When an Al-for-La substitution next to an Al-for-La substitution (Al_{La}–Al_{La}) in hexagonal lanthana (space group P-3m1) (charge 0, Ci but nearly C2h symmetry, local vibrational mode: the 4th highest of 7) is calculated with DFT (r2SCAN), the fraction of the mode's kinetic energy on an O atom 1.77 Å from the defect's Al (3rd largest fraction among 4 such atoms) is 0.04, the 4th largest fractional contribution to the kinetic energy of the mode among the 4 oxygen atoms 1.77 Å from the defect's aluminum atom is 0.04 and the vibration angle from the c-axis for one of the two defect Al atoms is 79 deg.
When Mg on Al's site next to Si on Al's site in θ-Al2O3 (space group C2/m) (charge 0, C1 symmetry, local vibrational mode: the only one, mainly a stretch of O-Si) is calculated with DFT (r2SCAN) (remark: may lie within the host's longitudinal optical band), the fractional contribution to the kinetic energy of the mode from one oxygen atom located 1.61 Å from the defect silicon is 0.52, the proportion of the vibrational mode's kinetic energy localised on the silicon of the defect is 0.35 and the fractional contribution to the kinetic energy of the mode from one oxygen atom located 1.65 Å from the defect silicon is 0.04.
We ran DFT (r2SCAN) on Si on In's site next to a vacancy of Ga in CuAu-I ordered InGaAs2 (space group P-4m2) (In and Ga in alternate (001) planes (the real alloy is mostly random), charge -2, C1 symmetry, local vibrational mode: the 3rd highest of 3) and found that its proportion of the vibrational mode's kinetic energy localised on the silicon of the defect is 0.82, its fractional contribution to the kinetic energy of the mode from one arsenic atom located 2.45 Å from the defect silicon is 0.09, its fractional contribution to the kinetic energy of the mode from one arsenic atom located 2.44 Å from the defect silicon is 0.04 and its polar angle θ of the displacement relative to c (defect Si) is 53 deg.
We ran DFT (r2SCAN) on a C-for-As substitution next to an As vacancy defect (C_{As}–Vac_{As}) in cubic aluminum arsenide (charge 0, Cs symmetry, local vibrational mode: the 4th highest of 11 found about its light atoms, mostly of atoms other than the defect's C) (remark: the defect has a further local mode, which wasn't calculated; may lie within the host's longitudinal optical band) and found that its fractional contribution to the kinetic energy of the mode from one aluminum atom located 1.96 Å from the defect carbon is 0.23, its fraction of the mode's kinetic energy on an Al atom 2.04 Å from the defect's C (largest fraction among 3 such atoms) is 0.21, its proportion of the vibrational mode's kinetic energy carried by an Al neighbour 2.04 Å away from the C of the defect (2nd greatest share of 3 such neighbours) is 0.20 and its fraction of the mode's kinetic energy on an Al atom 2.04 Å from the defect's C (3rd largest fraction among 3 such atoms) is 0.20.
We ran DFT (r2SCAN) on a Mn-for-Ga substitution next to a P-for-N substitution (Mn_{Ga}–P_{N}) in alpha-gallium nitride (charge 0, C3v symmetry, local vibrational mode: the 2nd highest of 2, 2-fold degenerate, in a phonon gap) and found that its proportion of the vibrational mode's kinetic energy localised on the phosphorus of the defect is 0.73, its largest single-atom fractional contribution to the mode kinetic energy among the 3 Ga neighbors 2.23 Å away from the P of the defect is 0.08, its mode KE fraction on one Ga at 2.23 Å from defect P (2nd highest of 3 values) is 0.08 and its 3rd highest kinetic energy distribution (KED) fraction among the 3 gallium atoms 2.23 Å from the defect's phosphorus is 0.08.
We ran DFT (r2SCAN) on an In-for-Cd substitution next to a P-for-Te substitution (In_{Cd}–P_{Te}) in cubic cadmium telluride (charge 0, C3v symmetry, local vibrational mode: the 2nd highest of 2, 2-fold degenerate) and found that its proportion of the vibrational mode's kinetic energy localised on the phosphorus of the defect is 0.89, its largest single-atom fractional contribution to the mode kinetic energy among the 3 Cd neighbors 2.55 Å away from the P of the defect is 0.04, its mode KE fraction on one Cd at 2.55 Å from defect P (2nd highest of 3 values) is 0.04 and its 3rd highest kinetic energy distribution (KED) fraction among the 3 cadmium atoms 2.55 Å from the defect's phosphorus is 0.04.
We ran DFT (r2SCAN) on a C-for-As substitution next to a Se-for-As substitution (C_{As}–Se_{As}) in zinc-blende gallium arsenide (space group F-43m) (charge 0, Cs symmetry, local vibrational mode: the highest of 3, mainly a stretch of Ga-C) and found that its proportion of the vibrational mode's kinetic energy localised on the carbon of the defect is 0.94, its kinetic energy distribution (KED) fraction for one gallium atom 2.03 Å from the defect's carbon is 0.04 and its angle between ⟨111⟩ and the displacement of the defect C atom is 25 deg.
We ran DFT (r2SCAN) on a N-for-Se substitution (N_{Se}) in 2H-tungsten diselenide (2H polytype, at the measured lattice, charge 0, C3v symmetry, local vibrational mode: the 3rd highest of 3, mostly of atoms other than the defect's N, in a phonon gap) and found that its squared amplitude of the normalised mass-weighted eigenvector on a W atom 2.00 Å from the defect N, larger of 2 such values is 0.22, its squared amplitude of the normalised mass-weighted eigenvector on a W atom 2.00 Å from the defect N, smaller of 2 such values is 0.22 and its kinetic energy distribution (KED) fraction for one tungsten atom 2.01 Å from the defect's nitrogen is 0.20.
We ran DFT (r2SCAN) on a substitutional Si atom next to F at an interstitial site (Si_{Ge}–Fᵢ) in diamond-cubic germanium (at the measured lattice, charge +1, C1 symmetry, local vibrational mode: the 4th highest of 4) and found that its proportion of the vibrational mode's kinetic energy localised on the silicon of the defect is 0.44, its proportion of the vibrational mode's kinetic energy localised on the fluorine of the defect is 0.28, its kinetic energy distribution (KED) fraction for one germanium atom 1.99 Å from the defect's fluorine is 0.13, its squared amplitude of the normalised mass-weighted eigenvector on a Ge atom 2.37 Å from the defect Si, larger of 2 such values is 0.06, its squared amplitude of the normalised mass-weighted eigenvector on a Ge atom 2.37 Å from the defect Si, smaller of 2 such values is 0.03 and its angle between ⟨111⟩ and the displacement of the defect Si atom is 1 deg.
We ran DFT (r2SCAN) on a C-for-O substitution next to a Sn-for-In substitution (C_{O}–Sn_{In}) in c-indium(III) oxide (charge 0, C1 symmetry, local vibrational mode: the only one) and found that its proportion of the vibrational mode's kinetic energy localised on the carbon of the defect is 0.90 and its angle between ⟨110⟩ and the displacement of the defect C atom is 17 deg.
When antisite C on the Si sublattice next to a Ga-for-Si substitution (C_{Si}–Ga_{Si}) in 4H-silicon carbide (space group P6₃mc) (4H polytype, charge -1, Cs symmetry, local vibrational mode: the highest of 4, mostly of atoms other than the defect's C, in a phonon gap) is calculated with DFT (r2SCAN), the fraction of the mode's kinetic energy on one C atom 1.69 Å from the defect C (largest among 3 such atoms) is 0.18, the proportion of the vibrational mode's kinetic energy localised on one carbon atom 1.62 Å from the defect's carbon is 0.14, the weight in the mode's kinetic energy distribution (KED) of a single C at 1.69 Å from the defect C, 2nd highest of 3 such atoms is 0.11, the fraction of the mode's kinetic energy on one C atom 1.69 Å from the defect C (3rd largest among 3 such atoms) is 0.08, the fractional contribution of a nearby carbon atom to the kinetic energy of the mode (greater of 2 such contributions) is 0.08 and the mode kinetic energy fraction on the smaller contributor of 2 nearby C atoms is 0.06.
We ran DFT (r2SCAN) on a B-for-Al substitution next to an Y-for-Al substitution (B_{Al}–Y_{Al}) in 2H-aluminum nitride (charge -1, Cs symmetry, local vibrational mode: the highest of 3, mainly a stretch of N-B) and found that its proportion of the vibrational mode's kinetic energy localised on the boron of the defect is 0.58, its fractional contribution to the kinetic energy of the mode from one nitrogen atom located 1.52 Å from the defect boron is 0.26, its proportion of the vibrational mode's kinetic energy carried by an N neighbour 1.60 Å away from the B of the defect (greater share of 2 such neighbours) is 0.03, its fraction of the mode's kinetic energy on an N atom 1.60 Å from the defect's B (smaller fraction of 2 such atoms) is 0.03 and its polar angle θ of the displacement relative to c (defect B) is 17 deg.
When a C self-interstitial (Cᵢ) in carbon (C) (space group Fd-3m) (charge +1, D2 but nearly D2d symmetry, local vibrational mode: the highest of 2, mainly a stretch of C-C) is calculated with DFT (r2SCAN), the proportion of the vibrational mode's kinetic energy localised on the carbon of the defect is 0.50, the proportion of the vibrational mode's kinetic energy localised on one carbon atom 1.28 Å from the defect's carbon is 0.49 and the angle between ⟨100⟩ and the displacement of the defect C atom is 2 deg.
We ran DFT (r2SCAN) on a Li-for-Zn substitution next to Li at an interstitial site (Li_{Zn}–Liᵢ) in wurtzite zinc oxide (charge 0, Cs symmetry, local vibrational mode: the 4th highest of 8, in a phonon gap) (remark: the structure may be metastable in r2SCAN) and found that its E_kin(atom)/E_kin(mode) for the defect Li farther from its nearest O is 0.27, its proportion of the vibrational mode's kinetic energy carried by an O neighbour 1.95 Å away from the Li of the defect (greater share of 2 such neighbours) is 0.22, its fraction of the mode's kinetic energy on an O atom 1.95 Å from the defect's Li (smaller fraction of 2 such atoms) is 0.22, its largest single-atom fractional contribution to the mode kinetic energy among the 4 Zn neighbors 2.56 Å away from the Li of the defect is 0.04, its mode KE fraction on one Zn at 2.56 Å from defect Li (2nd highest of 4 values) is 0.04 and its 3rd highest kinetic energy distribution (KED) fraction among the 4 zinc atoms 2.56 Å from the defect's lithium is 0.03.
When a B-for-Mg substitution next to a Sc-for-Mg substitution (B_{Mg}–Sc_{Mg}) in rock-salt magnesium oxide (charge +2, Cs symmetry, local vibrational mode: the 2nd highest of 4) is calculated with DFT (r2SCAN), the proportion of the vibrational mode's kinetic energy localised on the boron of the defect is 0.74, the fraction of the mode's kinetic energy on an O atom 1.41 Å from the defect's B (largest fraction among 3 such atoms) is 0.14, the proportion of the vibrational mode's kinetic energy carried by an O neighbour 1.41 Å away from the B of the defect (2nd greatest share of 3 such neighbours) is 0.06, the fraction of the mode's kinetic energy on an O atom 1.41 Å from the defect's B (3rd largest fraction among 3 such atoms) is 0.03 and the angle between ⟨111⟩ and the displacement of the defect B atom is 20 deg.
We ran DFT (r2SCAN) on a Mo-for-W substitution next to H at an interstitial site (Mo_{W}–Hᵢ) in tungstenite (tungsten disulfide) (space group P6₃/mmc) (2H polytype, at the measured lattice, charge -1, Cs symmetry, local vibrational mode: the 2nd highest of 4, a bend or wag of H across its bond to S) and found that its proportion of the vibrational mode's kinetic energy localised on the hydrogen of the defect is 0.98, its fractional contribution to the kinetic energy of the mode from one sulfur atom located 1.45 Å from the defect hydrogen is 0.02 and its polar angle θ of the displacement relative to c (defect H) is 37 deg.
When an O self-interstitial next to an O self-interstitial (Oᵢ–Oᵢ) in C-type yttria (charge -2, C1 symmetry, local vibrational mode: the highest of 4, mainly a stretch of O-O) is calculated with DFT (r2SCAN), the modal KE fraction (O neighbor, 1.48 Å from defect O) is 0.53, the fractional contribution to the mode's kinetic energy from the defect's oxygen atom nearest to oxygen is 0.46 and the angle of the motion from a ⟨110⟩ direction (for the defect's O nearest to O) is 2 degrees.
We ran DFT (r2SCAN) on Cd on In's site next to P on In's site in zinc-blende InP (space group F-43m) (charge -1, C1 symmetry, local vibrational mode: the 9th highest of 10, in a phonon gap) and found that its proportion of the vibrational mode's kinetic energy localised on the phosphorus of the defect is 0.76, its proportion of the vibrational mode's kinetic energy localised on one phosphorus atom 2.26 Å from the defect's phosphorus is 0.05, its proportion of the vibrational mode's kinetic energy localised on one phosphorus atom 2.28 Å from the defect's phosphorus is 0.04, its proportion of the vibrational mode's kinetic energy localised on one phosphorus atom 2.23 Å from the defect's phosphorus is 0.02 and its angle between ⟨111⟩ and the displacement of the defect P atom is 5 deg.
When Cl on O's site next to interstitial H in Cu2O (space group Pn-3m) (charge 0, C1 symmetry, local vibrational mode: the highest of 3, mainly a stretch of Cu-H) is calculated with DFT (r2SCAN) (remark: the structure may be metastable in r2SCAN; may depend on the cell's size and k-points), the proportion of the vibrational mode's kinetic energy localised on the hydrogen of the defect is 0.99 and the angle between ⟨111⟩ and the displacement of the defect H atom is 23 deg.
We ran DFT (r2SCAN) on a Si-for-Ge substitution next to a Si-for-Ge substitution (Si_{Ge}–Si_{Ge}) in hexagonal germania (charge 0, C1 symmetry, local vibrational mode: the 11th highest of 16, in a phonon gap) (remark: may lie within the host's longitudinal optical band) and found that its fractional contribution of one of the defect's two silicon atoms to the kinetic energy of the mode is 0.30, its proportion of the vibrational mode's kinetic energy carried by an O neighbour 1.62 Å away from the Si of the defect (greater share of 2 such neighbours) is 0.18, its fraction of the mode's kinetic energy on an O atom 1.62 Å from the defect's Si (smaller fraction of 2 such atoms) is 0.13, its fractional contribution of a nearby germanium atom to the kinetic energy of the mode (greater of 2 such contributions) is 0.10, its mode kinetic energy fraction on the smaller contributor of 2 nearby Ge atoms is 0.08 and its fraction of the mode's kinetic energy on the other of the two defect Si atoms is 0.04.
When a C-for-S substitution next to a Re-for-Mo substitution (C_{S}–Re_{Mo}) in molybdenite (molybdenum disulphide) (space group P6₃/mmc) (2H polytype, at the measured lattice, charge 0, Cs symmetry, local vibrational mode: the 2nd highest of 3) is calculated with DFT (r2SCAN), the proportion of the vibrational mode's kinetic energy localised on the carbon of the defect is 0.94, the kinetic energy distribution (KED) fraction for one molybdenum atom 2.05 Å from the defect's carbon is 0.03 and the polar angle θ of the displacement relative to c (defect C) is 82 deg.
We ran DFT (r2SCAN) on a B-for-Si substitution next to a La-for-Hf substitution (B_{Si}–La_{Hf}) in hafnon (hafnium silicate) (charge -1, Cs symmetry, local vibrational mode: the 2nd highest of 2, mostly of atoms other than the defect's B, in a phonon gap) (remark: may lie within the host's longitudinal optical band) and found that its fractional contribution to the kinetic energy of the mode from one oxygen atom located 1.48 Å from the defect boron is 0.20, its proportion of the vibrational mode's kinetic energy carried by an O neighbour 1.46 Å away from the B of the defect (greater share of 2 such neighbours) is 0.14, its fraction of the mode's kinetic energy on an O atom 1.46 Å from the defect's B (smaller fraction of 2 such atoms) is 0.14, its fractional contribution to the kinetic energy of the mode from one oxygen atom located 1.49 Å from the defect boron is 0.13 and its proportion of the vibrational mode's kinetic energy localised on the boron of the defect is 0.09.
When a N-for-P substitution next to H at an interstitial site (N_{P}–Hᵢ) in 3C-gallium phosphide (charge +1, C3v symmetry, local vibrational mode: the 3rd highest of 4, 2-fold degenerate) is calculated with DFT (r2SCAN), the proportion of the vibrational mode's kinetic energy localised on the nitrogen of the defect is 0.81, the proportion of the vibrational mode's kinetic energy localised on the hydrogen of the defect is 0.07, the largest single-atom fractional contribution to the mode kinetic energy among the 3 Ga neighbors 2.06 Å away from the N of the defect is 0.02, the mode KE fraction on one Ga at 2.06 Å from defect N (2nd highest of 3 values) is 0.02 and the 3rd highest kinetic energy distribution (KED) fraction among the 3 gallium atoms 2.06 Å from the defect's nitrogen is 0.02.
We ran DFT (r2SCAN) on a Si-for-Zr substitution next to an O self-interstitial (Si_{Zr}–Oᵢ) in monoclinic zirconium dioxide (space group P2₁/c) (charge -2, at a 3-fold site of O, C1 symmetry, local vibrational mode: the 2nd highest of 3) and found that its fractional contribution to the kinetic energy of the mode from one oxygen atom located 1.65 Å from the defect silicon is 0.39, its proportion of the vibrational mode's kinetic energy localised on the silicon of the defect is 0.29, its fractional contribution to the kinetic energy of the mode from one oxygen atom located 1.67 Å from the defect silicon is 0.21 and its fractional contribution to the kinetic energy of the mode from one oxygen atom located 1.63 Å from the defect silicon is 0.03.
We ran DFT (r2SCAN) on a C-for-Si substitution next to a Si vacancy defect (C_{Si}–Vac_{Si}) in zinc-blende SiGe (an ordered alloy, charge -1, Cs symmetry, local vibrational mode: the highest of 3) (remark: the ground state's spin is unsure; the cell may be too small) and found that its proportion of the vibrational mode's kinetic energy localised on the carbon of the defect is 0.93, its squared amplitude of the normalised mass-weighted eigenvector on a Ge atom 2.11 Å from the defect C, larger of 2 such values is 0.02, its squared amplitude of the normalised mass-weighted eigenvector on a Ge atom 2.11 Å from the defect C, smaller of 2 such values is 0.02 and its angle between ⟨110⟩ and the displacement of the defect C atom is 2 deg.
When a Si-for-Hf substitution next to a Hf vacancy defect (Si_{Hf}–Vac_{Hf}) in HZO (HfZrO₄) (space group Pc) (polar orthorhombic phase, Hf and Zr in alternate (001) planes, charge -4, C1 symmetry, local vibrational mode: the 2nd highest of 3, mainly a stretch of O-Si) is calculated with DFT (r2SCAN), the fractional contribution to the kinetic energy of the mode from one oxygen atom located 1.65 Å from the defect silicon is 0.56, the proportion of the vibrational mode's kinetic energy localised on the silicon of the defect is 0.31 and the fractional contribution to the kinetic energy of the mode from one oxygen atom located 1.66 Å from the defect silicon is 0.03.
When a N-for-O substitution next to an Al vacancy defect (N_{O}–Vac_{Al}) in rhombohedral perovskite LAO (charge +1, C1 symmetry, local vibrational mode: the 2nd highest of 2, an asymmetric O-N-O stretch) is calculated with DFT (r2SCAN), the proportion of the vibrational mode's kinetic energy localised on the nitrogen of the defect is 0.55, the fractional contribution to the kinetic energy of the mode from one oxygen atom located 1.38 Å from the defect nitrogen is 0.26, the fractional contribution to the kinetic energy of the mode from one oxygen atom located 1.34 Å from the defect nitrogen is 0.08 and the polar angle θ of the displacement relative to c (defect N) is 67 deg.